Calculations on K<sub>3</sub>SbSe<sub>3</sub> (space group P2<sub>1</sub>3, #198) with r2SCAN+rVV10 yield a 1D u<sub>rms</sub>(K) at 0 K of 0.067 Å, a 1D u<sub>rms</sub>(Sb) at 0 K of 0.045 Å and a 1D u<sub>rms</sub>(Se) at 0 K of 0.052 Å.
Calculations on Zn<sub>2</sub>TeSe (space group P3m1, #156) with r2SCAN+rVV10 yield an average vibrational frequency of the zinc atoms of 144 cm⁻¹, an average vibrational frequency of the tellurium atoms of 121 cm⁻¹ and an average vibrational frequency of the selenium atoms of 150 cm⁻¹.